1. amorphous InGaZnO4 of low density (5.53 g/cm³), O atom (bonded to 1 In, 1 Ga and 2 Zn at 1.84 to 2.16 Å), defect-free, quenched sample 6: r²SCAN with semicore states (remark: such values missed their lab check; a learned potential made the glass) quadrupole coupling C_Q of ¹⁷O -3.68 MHz